First-principles data

* 1.56 at.% Pb-substituted Si (Fd-3m, impurity density 7.7×10²⁰ cm⁻³), neutral dopants in a periodic supercell, undoped r2SCAN lattice parameters, without SOC: DFT (r2SCAN) (remark: not checked against measurements) VBM energy of the doped crystal relative to the pristine VBM, after alignment at the host cores 0.065 eV, VBM spectral weight 94 %, Pb contribution to the valence band maximum 5.3 %, doping-induced conduction band edge shift (aligned at the host cores) -0.007 eV, Bloch spectral weight of the CB edge 96 %, Pb-projected weight of the conduction-band edge 2.5 %
* initially bare monoclinic HfO2(-111), then modified (O replaced by 2 F: 5.3 per nm²), recoil ejection of HfF from the surface, kick along the outward normal to the group HfF as a whole, which has 3 Hf-O and 4 Hf-F bonds to the surface and whose Hf lies 1.86 Å below the highest atom, 1.31 nm² cell at 0 K, one trajectory after a recoil of 20.54 eV: r²SCAN molecular dynamics (remark: may be off, as the trajectory didn't conserve energy well) restoring force on HfF at 113.55 fs 0.19 eV/Å, restoring force on HfF at 142.77 fs 1.12 eV/Å, restoring force on HfF at 171.8 fs -3.01 eV/Å, restoring force on HfF at 198.38 fs 4.79 eV/Å, restoring force on HfF at 234.59 fs 3.34 eV/Å
* dissociation of adsorbed CH3NC(CH3)NCH2 into adsorbed CH3NC(CH3)NCH and H on Ir(111): harmonic transition-state theory on RPBE//rev-vdW-DF2 log10 of the forward rate constant in s⁻¹ at 200 °C 5.4, log10 of the forward rate constant in s⁻¹ at 300 °C 6.7, log10 of the forward rate constant in s⁻¹ at 400 °C 7.6, log10(k_rev/s⁻¹) at 300 °C, per site at unit coverages 6.8, log₁₀ of the surface reaction probability per collision from the gas phase at 300 °C -0.1
* Si(111) with every top Si atom bearing a single Br, etch step (*Si)3SiBr + HBr(g) → (*Si)2SiBr2 + *SiH (HBr breaking the Si-Si back bond), lateral cell area of 1.15 nm²: r²SCAN+rVV10 ZPE(TS) − ZPE(adsorbed state) -0.01 eV, zero-point vibrational energy correction to the TS energy, with separated reactants as the zero of energy 0.00 eV, zero-point vibrational energy correction to the adsorption energy before reaction 0.02 eV, zero-point contribution to the reaction energy, referenced to the separated reactants and taken to the product 0.07 eV
* tetragonal P42/nmc phase of ZrO2 with Al (6.25% of cation sites) and Ce (3.12% of cation sites), charge-balanced by vacancies on 1.56% of the O sublattice, fully relaxed Zr29Al2CeO63 supercell, one special quasi-random structure: hybrid DFT (HSE06) (remark: not checked against measurements; the tetragonal cell is distorted, and is tetragonal only on average) ⟨ε_∞⟩ 4.61
* amorphous SiO2 surface bearing 4.1 OH groups per nm², WCl5 adsorbed on a full inhibitor layer of (dimethylamino)trimethylsilane (bound by SiMe3(NMe2) + H* → SiC3H9* + C2H7N; 2.8 per nm²), less one molecule per cell,, lateral cell area: 1.45 nm²: r²SCAN+rVV10 (remark: not checked against measurements; one patch of a glass that a learned potential made; the slab has a lower form) adsorption energy of the intact molecule, negative when bound -0.86 eV
* added carbon atom in amorphous Ta4N5, in one cell, at the highest saddle of the easiest endless path, with nearby atoms N 1.45, Ta 2.09, Ta 2.22, Ta 2.25, Ta 2.33 Å away, without zero-point energy: DFT (r2SCAN) (remark: not checked against measurements; for H in metallic glasses such barriers are mostly above the measured ones; a learned potential made the glass) activation energy of permeation (per atom, from diamond) 3.80 eV, diffusivity activation energy (E_a) 4.02 eV
* interstitial N inside the layer in free-standing monolayer 2H-MoS2: hybrid DFT (HSE06) (remark: the same atoms are lower as another defect; such sites, shapes and spins missed their lab check) net spin magnetic moment (q = -1) 0.0 μB, shortest N–S bond length, charge state -1 1.63 Å, N Bader charge, charge state -1 -1.37 e
* bare W(110) slab, reaction Hf(NEtMe)4 → Hf(NEtMe)3* + NEtMe* (Hf(NEtMe)4 = tetrakis(ethylmethylamido)hafnium) at a full inhibitor layer of acetic acid (bound by AcOH → C2H3O2* + ½ H2; 7.4 per nm²), less one molecule per cell,, cell footprint 1.48 nm², gas pressure set to 10 Pa: transition-state theory on optB88-vdW//r²SCAN+rVV10 (remark: not checked against measurements; from a constrained structure, not a true saddle; the inhibitors move aside, over an unknown barrier; with estimated vibrations) log k (base 10, k in s⁻¹) for the surface reaction from the adsorbed state at 250 °C -39.7
* the gas-phase reaction NbMe5 + H2O → NbMe4(OH) + CH4: ωB97M(2)//PBE0-D3(BJ) (remark: not checked against measurements; the barrier from the reactants' complex may be much higher) apparent enthalpy barrier of the single step at 298 K, relative to infinitely separated reactants 13.6 kJ mol⁻¹
* gaseous TeCl(SH)⁺, doublet, cation of: chloro(sulfanyl)tellurium: ωB97X-D3(BJ) mode 1 harmonic frequency (6 modes sorted low to high) 140 cm^-1, mode 2 harmonic frequency (6 modes sorted low to high) 217 cm^-1, mode 3 harmonic frequency (6 modes sorted low to high) 433 cm^-1, mode 4 harmonic frequency (6 modes sorted low to high) 448 cm^-1, mode 5 harmonic frequency (6 modes sorted low to high) 819 cm^-1, mode 6 harmonic frequency (6 modes sorted low to high) 2698 cm^-1
* reaction Ni(Cp)* → Ni* + (Cp)* on Al/Ni-terminated NiAl(110) precovered with 2.1 I per nm², simulation cell of 0.94 nm² in the surface plane: RPBE//rev-vdW-DF2 (remark: only an estimate, as no saddle converged) activation barrier relative to the adsorbed reactant 1.90 eV, reverse activation barrier from the separately adsorbed products 0.47 eV, change in apparent activation energy relative to the clean surface, both measured from the gas phase -0.11 eV
* β-Si3N4, C–vacancy defect pair (C_Si–V_N), charge 0, spin 1/2, on the N site with 3 Si at a mean 1.73 Å, about Cs symmetry, nucleus: Si with 4 N at 1.72 to 1.78 Å, 2.83 Å from the atom with the most spin, mean of 2 alike: DD-PBE0 on HSE06 geometries spin-up minus spin-down electron count in the atom's Voronoi cell 0.012 electrons
* the gas-phase reaction Ru(nacnac)3 → Ru(nacnac)2 + nacnac, nacnac: N,N'-dimethyl-2,4-pentanediiminato: a collision-limit estimate on r²SCAN-D4//PBE0-D3(BJ) (remark: not checked against measurements; a ground state's spin is unsure) maximum possible log10 k∞ at 200 °C, k∞ in s⁻¹ -10.5, maximum possible log10 k∞ at 300 °C, k∞ in s⁻¹ -4.7, maximum possible log10 k∞ at 400 °C, k∞ in s⁻¹ -0.7
* interstitial C near the interface of SiO2 with the ±c faces of 4H-SiC, 1.0 Å into the amorphous SiO2 from interface 1, the Si face, (0001), of 4H-SiC against SiO2, bonded to 1 H + 1 O + 1 Si at charge +2, bonded to 1 O + 3 Si at charge -2: TASK (remark: one site in one model; the defect moves or rebonds away from this site; the same calculation in HSE06 missed its lab check) effective electron correlation energy, U_eff, of the defect in charge state +1 -0.73 eV
* α-Al2O3 (No. 167), Cl–vacancy defect pair (Cl_O–V_Al), charge +1, spin 1/2, about C1 symmetry, nucleus: Al with 5 O at 1.77 to 2.05 Å and 1 Cl at 2.57 Å, 4.8 Å from the atom with the most spin: hybrid DFT (HSE06) (remark: the ground state is unsure) aluminum-27 nuclear quadrupole coupling eQV_zz/h 6.33 MHz, η_Q 0.53, spin-up minus spin-down electron count in the atom's Voronoi cell 0.008 electrons, s-orbital spin population in the atom's PAW sphere -0.001 electrons, d-orbital spin population in the atom's PAW sphere 0.001 electrons